Q: What does PBEsol give for Au substituting for Rh in ZrRh3B (Pm-3m) (1 in 24)?
A: The energy of substitution is 2.51 eV.